DFT results

At the r2SCAN level, berlinite-type BPO4 shows a density of 3.06 g cm⁻³, a decomposition energy (negative if stable) of 27 meV per atom and a cohesive energy of 5.94 eV atom⁻¹. As measured, it has a density of 3.05 g/cm³ (quartz type, sink-float). At the r²SCAN+rVV10, against HSE06's band edges level, hydrogen at an interstitial site in HgMgTe2 (space group I-42d) shows a donor level below the CBM of 0.53 eV, an acceptor level above the VBM of 1.10 eV, an ionization energy of the deepest defect level, measured from the nearer band edge of 0.53 eV and a ΔE_form(H_i, q = +1) at the VBM of 0.83 eV.